Calculations on beta-tin Si with PBE yield a near-Fermi-level density of states (DOS, window half-width ≈ 0.4 eV) of 0.393 states/eV per atom.